| compound | system | theory | remark | result |
|---|---|---|---|---|
| bare β-Si3N4(0001) | F atom (bonded to C, and to Si of the surface) of intact adsorbed hexafluorobutadiene, coverage 0.67 per nm² | r²SCAN on r²SCAN+rVV10 geometries | the surface is metastable, as it has a lower form; at best metastable, as a reacted form is lower; less sure, as electrons probably drifted into a level that the hole pulls down | atoms-in-molecules (AIM) charge on F with the core vacancy present and its charge counted -0.03 e; increase in the adsorbate's Bader electron population with the core hole (an overestimate of the charge transfer) 0.27 |
| Si(100)-(2×1), with one OH and one H on each dimer, and every OH on the same side of the row | F atom (in F2S, which has no bond to the surface; bonded to S; one of 2 alike) of reacted SF4 (split into F2S (with no bond to the surface) and 2 × F (on Si)), coverage 0.85 per nm² | r²SCAN on r²SCAN+rVV10 geometries | the surface is metastable, as it has a lower form; other products may be lower | ground-state q_Bader(F) -0.66 e; max–min spread in initial-state F 1s chemical shifts among like atoms 0.12 eV |